Simulation summary

orthorhombic TaMnRhPt [Pmmm], 120° spin spiral by DFT (PBEsol) → mean nearest-neighbour distance 2.695 Å
tetragonal AuTaF6 [P42/mcm], with the lattice vectors of AgTaF6 by DFT (PBEsol) → mean nearest-neighbour distance 1.971 Å, mean bond length between the Au site and its 4 nearest neighbours 2.408 Å
Sb4GaAs5 [I-4], on the lattice of In4GaAs5 by r2SCAN meta-GGA → mean nearest-neighbour distance 2.635 Å, mean bond length between the Sb site and its 4 nearest neighbours 2.781 Å
monoclinic LaYTa2O8 [P2], [010]–[001] shear strain: +2.4% by HSE06 hybrid DFT → mean nearest-neighbour distance 1.987 Å, shortest Y nearest-neighbour distance 2.281 Å, longest center-to-vertex distance in the Y coordination polyhedron 2.737 Å
Hg2Zn3Te5 [I-4m2], +3% biaxial strain in the (001) plane, other dimensions held by r2SCAN meta-GGA → mean nearest-neighbour distance 2.765 Å, shortest Te nearest-neighbour distance 2.716 Å, longest center-to-vertex distance in the Te coordination polyhedron 2.877 Å
Fe4Cu3Pt2 [Imm2], on the lattice of Fe4Pd3Pt2 by r2SCAN meta-GGA → mean nearest-neighbour distance 2.581 Å, mean bond length between the Cu site and its 12 nearest neighbours 2.710 Å
Sr2Fe4GeP3 [Amm2], +2.25% shear strain between [100] and [010] by r2SCAN meta-GGA → mean nearest-neighbour distance 2.383 Å, shortest Ge nearest-neighbour distance 2.302 Å, longest center-to-vertex distance in the Ge coordination polyhedron 2.321 Å
LuCoAl4 [Cmcm], on the lattice of LaCoAl4 by DFT (PBEsol) → mean nearest-neighbour distance 2.575 Å, mean bond length between the Lu site and its 15 nearest neighbours 3.210 Å
orthorhombic Sn5Se2Te3 [Immm], with the lattice vectors of Pb5Se2Te3 by r2SCAN meta-GGA → mean nearest-neighbour distance 3.139 Å, mean bond length between the Sn site and its 6 nearest neighbours 3.200 Å
alpha-cristobalite GeO2 [P41212], +2.4% biaxial strain in the (100) plane, other dimensions held by HSE06 hybrid DFT → mean nearest-neighbour distance 1.735 Å, shortest Ge nearest-neighbour distance 1.734 Å, longest center-to-vertex distance in the Ge coordination polyhedron 1.739 Å
Sr4In4AsP3 [Pm], on the lattice of Ba4In4AsP3 by r2SCAN meta-GGA → mean nearest-neighbour distance 2.834 Å, average first-shell bond length around the Sr site 3.470 Å
monoclinic Sc2In4Te3S5 [Pm], [100]–[010] shear strain: +0.75% by r2SCAN+D3(BJ) → mean nearest-neighbour distance 2.570 Å, shortest Sc nearest-neighbour distance 2.501 Å, longest center-to-vertex distance in the Sc coordination polyhedron 2.997 Å
tetragonal MnFeNi6 [P4/mmm], [110]–[001] shear strain: +2.4% by DFT (PBEsol) → mean nearest-neighbour distance 2.445 Å, shortest Ni nearest-neighbour distance 2.430 Å, longest center-to-vertex distance in the Ni coordination polyhedron 2.526 Å
rhombohedral RuCo2Ni2Si10 [R3m], +2.4% uniaxial deformation along [0001], cell otherwise fixed by r2SCAN meta-GGA → mean nearest-neighbour distance 2.323 Å, shortest Ru nearest-neighbour distance 2.412 Å, longest center-to-vertex distance in the Ru coordination polyhedron 2.588 Å
Ba2BiSbO6 [R-3], +1% biaxial strain in the (0001) plane, other dimensions held by HSE06 hybrid DFT → mean nearest-neighbour distance 2.196 Å, shortest Ba nearest-neighbour distance 2.780 Å, longest center-to-vertex distance in the Ba coordination polyhedron 2.780 Å
tetragonal La3Fe2O3P2 [I4/mmm], [100]–[001] shear strain: +1.5% by r2SCAN meta-GGA → mean nearest-neighbour distance 2.216 Å, shortest P nearest-neighbour distance 1.856 Å, longest center-to-vertex distance in the P coordination polyhedron 1.856 Å
trigonal Cd3SiS2F6 [P-3m1], with the lattice vectors of Hg3SiS2F6 by HSE06+D3 → mean nearest-neighbour distance 1.980 Å, mean bond length between the Cd site and its 2 nearest neighbours 2.374 Å
monoclinic AuAgCl5 [C2/m] by r2SCAN meta-GGA → mean nearest-neighbour distance 2.330 Å, a 11.75 Å, unit-cell parameter b 4.830 Å, unit-cell parameter c 7.516 Å, conventional unit-cell parameter β 111.4 deg, average first-shell bond length around the Cl site 2.336 Å
tetragonal Y2OsPt3Si4 [P-4m2], under biaxial strain of +2.4% in the (001) plane, other dimensions fixed by r2SCAN meta-GGA → mean nearest-neighbour distance 2.606 Å, shortest Si nearest-neighbour distance 2.445 Å, longest center-to-vertex distance in the Si coordination polyhedron 2.471 Å
Lu3CuSiSe7 [P63], on the lattice of La3CuSiSe7 by DFT (PBEsol) → mean nearest-neighbour distance 2.470 Å, mean bond length between the Lu site and its 9 nearest neighbours 3.119 Å
cubic NbCu7 [Fm-3m], under biaxial strain of +1.6% in the (001) plane, other dimensions fixed by DFT (PBEsol) → mean nearest-neighbour distance 2.620 Å, shortest Cu nearest-neighbour distance 2.620 Å, longest center-to-vertex distance in the Cu coordination polyhedron 2.641 Å
rhombohedral Cd2AlBiO6 [R3], with the lattice vectors of Cd2GaBiO6 by HSE06 hybrid DFT → mean nearest-neighbour distance 2.036 Å, mean bond length between the Al site and its 6 nearest neighbours 1.975 Å
tetragonal Hf3Ga2 [P4/mbm], under biaxial strain of +3% in the (001) plane, other dimensions fixed by r2SCAN meta-GGA → mean nearest-neighbour distance 2.748 Å, shortest Ga nearest-neighbour distance 2.606 Å, longest center-to-vertex distance in the Ga coordination polyhedron 2.947 Å
FeSi5 [I4/mcm], on the lattice of FeGa5 by r2SCAN meta-GGA → mean nearest-neighbour distance 2.496 Å, average first-shell bond length around the Si site 2.697 Å
trigonal IrNi3Co6Al2 [P3m1], with the lattice vectors of IrNi3Ag6Al2 by DFT (PBEsol) → mean nearest-neighbour distance 2.497 Å, average first-shell bond length around the Co site 2.827 Å
orthorhombic MoCoGe [Pnma], with the lattice vectors of NbCoGe by r2SCAN meta-GGA → mean nearest-neighbour distance 2.425 Å, mean bond length between the Mo site and its 11 nearest neighbours 2.796 Å
Ruddlesden–Popper Sr3V2O7, +3.6% uniaxial deformation along [100], cell otherwise fixed by r2SCAN meta-GGA → mean nearest-neighbour distance 2.105 Å, shortest Sr nearest-neighbour distance 2.535 Å, longest center-to-vertex distance in the Sr coordination polyhedron 2.778 Å
cubic C4H6AuF6N2P [Pa-3], +2% uniaxial deformation along [110], cell otherwise fixed by rVV10 → mean nearest-neighbour distance 1.346 Å, shortest P nearest-neighbour distance 1.648 Å, longest center-to-vertex distance in the P coordination polyhedron 1.649 Å
rhombohedral Co4PtRh3 [R3m], with the lattice vectors of Co4PtMn3 by DFT (PBEsol) → mean nearest-neighbour distance 2.407 Å, mean bond length between the Rh site and its 12 nearest neighbours 2.540 Å
triclinic Ag2Zn2AlGaSe6 [P1], -4.5% uniaxial deformation along [010], cell otherwise fixed by HSE06 hybrid DFT → mean nearest-neighbour distance 2.407 Å, shortest Ag nearest-neighbour distance 2.599 Å, longest center-to-vertex distance in the Ag coordination polyhedron 2.616 Å
monoclinic Au2Co2TeO6 [C2/m], under biaxial strain of +4.5% in the (010) plane, other dimensions fixed by r2SCAN meta-GGA → mean nearest-neighbour distance 2.013 Å, shortest Te nearest-neighbour distance 1.927 Å, longest center-to-vertex distance in the Te coordination polyhedron 2.005 Å
FePdSe4 [C2/m], spins up-up-down by rev-vdW-DF2 → mean nearest-neighbour distance 2.418 Å